| Crystal | Space group | System | Method | Isomer shift of ⁵⁷Fe [mm/s] |
|---|---|---|---|---|
| Al1 Fe14 Ge1 | Cmmm, #65 | element: Fe | r2SCAN, calibrated | 0.09 |